ZnPtCaSr (space group F-43m, no. 216) was studied in PBEsol, where its density of states within about 0.2 eV of the Fermi level equals 0.647 states/eV per atom, its mean Fermi velocity equals 6.393 10⁵ m/s, its shear modulus (Hill average) equals 19.72 GPa, its Young's modulus (Hill average) equals 52.34 GPa, its elastic constant C11 equals 71.82 GPa and its elastic constant C12 equals 39.73 GPa.
Zn4Zr4CdMg3 (space group I4mm, no. 107) was studied in r2SCAN, where its density of states within about 0.4 eV of the Fermi level equals 0.534 states/eV per atom, its highest zone-centre vibration of the computed cell equals 270.2 cm⁻¹ and its energy of mixing from MgZrZn and CdZrZn in the P4/nmm structure equals -15.49 meV/atom.
Within PBEsol, Mo2Ti2C3 (space group C2/m, no. 12) is found to have a density of states within about 0.2 eV of the Fermi level of 0.367 states/eV per atom.
Experimentally, BaO (Fm-3m) has a bulk modulus of 70.7 GPa (298 K, adiabatic). NiAs-type baria (space group P6_3/mmc, no. 194) was studied in PBEsol, where its bulk modulus equals 77 GPa.
Within HSE06, Al2B3N4As (space group Imm2, no. 44) is found to have a computed band gap of 1.33 eV.
Within HSE06, TlYSSe (space group P-6m2, no. 187) (-3.6% [0001] uniaxial strain, lateral dimensions fixed) is found to have a computed smallest direct gap of 2.884 eV, an energy relative to the unstrained cell of 9.387 meV/atom and a uniaxial stress, positive in tension of -3.098 GPa.
La3Te2S (space group P-3m1, no. 164) (at a pressure of 2 GPa) was studied in HISS, where its volume equals 29.9 Å³/atom.
VSc2PO8 (space group I-4m2, no. 119) was studied in PET-MAD-S 1.6 (machine-learned potential), where its bulk modulus equals 155 GPa.
Ir7Rh (space group Fm-3m, no. 225) was studied in BEEF-vdW, where its density of states within about 0.2 eV of the Fermi level equals 1.062 states/eV per atom, its shear modulus (Hill average) equals 204.9 GPa, its Young's modulus (Hill average) equals 505.8 GPa, its elastic constant C11 equals 535.6 GPa, its elastic constant C12 equals 207.7 GPa and its elastic constant C44 equals 237.9 GPa.
Bi2Sr2S5 (space group C2/m, no. 12) was studied in r²SCAN+D3(BJ)-ATM (remark: doubtful), where its hole mass (harmonic mean over directions) equals 0.349 m_e.
Within HISS, NbRu2Al (space group Fm-3m) (remark: without LO-TO splitting) is found to have a top optical phonon of 321 cm-1.
Within TM, HfNb2VC4 (space group P4/mmm) is found to have a density of states within about 0.2 eV of the Fermi level of 0.419 states/eV per atom.
TiNbMoRu (space group F-43m) was studied in SevenNet-l3i5 (machine-learned potential) (remark: without LO-TO splitting), where its top optical phonon equals 212 cm-1.
perovskite magnesium metagermanate was studied in PBEsol, where its mean electron mass equals 0.38 m_e.
Within r2SCAN, SnSi7 (space group I-42m, no. 121) is found to have a lowest optical phonon at the zone centre (negative if imaginary) of 117.5 cm⁻¹, a mean lattice thermal conductivity at 300 K of 42.29 W/(m K), a lattice thermal conductivity across the c axis at 300 K of 44.44 W/(m K), a lattice thermal conductivity along the c axis at 300 K of 37.99 W/(m K) and a mean lattice thermal conductivity at 300 K with a single isotope of each element of 46.26 W/(m K).
Within HSE06, Cs5AgBr4 (space group I4/mmm) is found to have a computed smallest direct gap of 1.979 eV.
As measured, unstrained PbO2 (β, P42/mnm) has an optical gap of 1.7 eV. Within r²SCAN+rVV10+SOC, pyrite-type plumbic oxide (shear strain of +1.5% between the [110] and [001] directions) is found to have a computed band gap of 0.00 eV.
ThCs2I4Br2 (space group C2/m, no. 12) was studied in r2SCAN, where its density equals 4.589 g/cm³, its mean distance to the nearest neighbour equals 3.150 Å, its lattice constant a equals 14.32 Å, its lattice constant b equals 8.550 Å, its lattice constant c equals 6.934 Å and its β of the conventional cell equals 96.59 °.
Y4OS3 (space group Cmmm, no. 65) was studied in LDA, where its volume equals 18.3 Å³/atom.
FeMgF6 (space group R-3, no. 148) (+2.4% (0001) biaxial strain) was studied in r2SCAN (remark: doubtful: two programs disagree under PBEsol), where its net moment equals 0.50 μB/atom.
AgTi2ZrN (space group P4/mmm, no. 123) (uniaxial [110] strain of +2%) was studied in r2SCAN, where its lowest optical phonon at the zone centre (negative if imaginary) equals 117.7 cm⁻¹.
Al3AgSc4 (space group Pmmm, no. 47) was studied in SOGGA, where its energy of formation equals -0.41 eV/atom.
Within r2SCAN, GaCu2TiLa (space group I-4m2, no. 119) (cell parameters taken from LaTiIr2Ga) is found to have a resistivity times mean free path, ρλ (along c) of 24.47 10⁻¹⁶ Ω m².
Within r2SCAN, Mg2SSe (space group P-4m2, no. 115) (+1.5% (100) biaxial strain) is found to have a computed smallest direct gap of 3.295 eV.